DFT results

HSE12s predicts that rhombohedral SrBaNCl(11-20) in R3m (3.9 Å film) has an electron affinity (EA) of 1.24 eV.

r²SCAN gives tetragonal Al4NiY2Si2 in I4/mmm a DOS within ~0.4 eV of EF of 0.307 states/eV per atom.

LDA predicts that the neutral point defect V_H (12-fold site) in tetragonal PtSr2H4 in I4/mmm (35-atom cell, from the pure elements) (remark: doubtful: it includes the strain energy of another functional's geometry) has a formation energy of 0.51 eV.

r²SCAN gives trigonal Ni2TiSi6 in P-3m1 a volume per atom of 14.1 Å3/atom.

r2SCAN+D3(BJ) predicts that Mg substituting for Cu in SrCuO2 in Cmcm (1 in 8) has a DOS within ~0.4 eV of EF of 0.208 states/eV per atom.

HSE06 gives hexagonal V3Ag2S6Se in P-62m (remark: doubtful: it includes the strain energy of another functional's geometry) a formation energy per atom of -0.80 eV atom⁻¹.

MACE-MPA-0 (machine-learned potential) predicts that perovskite GaLuO3 has a volume per atom of 10.9 Å3/atom.

r2SCAN+SOC predicts that tetragonal SnCa4P in P4/mmm has a DOS within ~0.2 eV of EF of 0.390 states/eV per atom.

r²SCAN gives tetragonal Al2Zn4Ca in I4/mmm a DOS within ~0.2 eV of EF of 0.386 states/eV per atom.

r²SCAN gives a thin (110)-oriented layer of AlCoFe4 (about 8 Å thick, with Ga for the outermost Al) a DOS within ~0.2 eV of EF of 0.524 states/eV per atom, an electron spin polarization in an energy window around EF of -43.32 % and a max. atomic spin moment ms of 2.987 μ_B.

vdW-DF-cx predicts that tetragonal InAu2Hf2(100) in P4_2/mnm (11.2 Å film) (remark: doubtful: it includes the strain energy of another functional's geometry) has a surface energy γ of 2.18 J/m^2.

AM05 predicts that monoclinic Pb7Se4Te3 in Cm has a computed width of the largest electronic gap close to EF of 0.408 eV and a computed energy gap between occupied and unoccupied states of 0.408 eV.

PBEsol gives the (110) surface of Sc5Pd4Zn in P4/mmm (4.6 Å film) a surface energy γ of 1.33 J/m^2.

PBEsol predicts that the point defect Al_Mg in tetragonal Rh6WMg in P4/mmm (1 in 4) has an energy of substitution of -1.20 eV.

RS-DDH predicts that Mg2GaIn3O8 in R3m has a computed energy band gap of 3.61 eV.

PBEsol gives the neutral point defect V_O (5-fold site) in murdochite-type MnMg6O8 (30-atom cell) a M_tot per cell of 6 μ_B and a max. atomic spin moment ms of 2.828 μ_B.

HSE12 predicts that rhombohedral CuRh4Sc3(10-10) in R-3m (6.4 Å film) has a work function φ of 3.81 eV.

HSE06 gives the (11-20) surface of UBi2O6 in P-3m1 (7.8 Å film) an average nearest-neighbor distance of 2.098 Å, a distance between the top and bottom atomic planes of the slab of 6.019 Å and a separation of the closest pair of atoms of 1.830 Å.

WC predicts that monoclinic Hg2CdSe3 in Cc has a computed energy gap between occupied and unoccupied states of 0.000 eV.

GW (G0W0 from r2SCAN) gives monoclinic Nb2Mg3O7F in Cm (far pair) a computed width of the largest electronic gap close to EF of 3.007 eV and a computed energy gap between occupied and unoccupied states of 2.748 eV.

MS1 predicts that orthorhombic CrInS3 in Cmc2_1 has a magnetic moment of 0.60 Bohr magnetons per atom.

r2SCAN+D4 predicts that the point defect F_O (4-fold site) in monoclinic ThLi2Rb2O4 in C2/m (1 in 16) (remark: doubtful: it includes the strain energy of another functional's geometry) has an energy of substitution of 1.07 eV.

r²SCAN gives monoclinic Zn2Au2Ni in C2/m an a of 9.317 Å, a b lattice parameter of 2.976 Å, a lattice parameter c of 6.592 Å, a density of 13.25 g/cm³, an average nearest-neighbor distance of 2.557 Å and an angle between the a and c axes of the conventional cell of 126.8 °.

LDA gives the neutral point defect Y_i in tetragonal Ga2ZnY in P4/mmm (32-atom cell) a DOS within ~0.4 eV of EF of 0.461 states/eV per atom.